{"compound": "Cr1 Mg1 N4 Zn2", "space_group": "Pmn21, No. 31", "method": "r2SCAN meta-GGA", "nearest neighbours (Cr–N) [Å]": 1.72, "nearest neighbours (Zn–N) [Å]": 2.00, "nearest neighbours (Mg–N) [Å]": 2.07}
{"compound": "Ba2CaCr2O6", "space_group": "I4/mmm", "method": "HSE06 hybrid DFT", "sizes of the largest moments within atomic spheres (Cr) [μB]": 2.36}
{"compound": "B1 La2 Mg2 Rh4", "space_group": "I4/mmm, No. 139", "method": "r2SCAN meta-GGA", "plasma frequency [eV]": 3.70, "rms Fermi velocity [×10⁵ m/s]": 4.38, "resistivity times mean free path [×10⁻¹⁶ Ω m²]": 16.6, "lowest plasma frequency [eV]": 3.51, "highest plasma frequency [eV]": 3.79, "resistivity times mean free path along best axis [×10⁻¹⁶ Ω m²]": 16.6}
{"compound": "C1 Ca2 Co1 Zn1", "space_group": "P4/mmm, No. 123", "method": "r2SCAN meta-GGA", "mean Bader charge (Ca) [e]": 1.36, "mean Bader charge (Co) [e]": -0.23, "mean Bader charge (Zn) [e]": -0.96, "mean Bader charge (C) [e]": -1.52}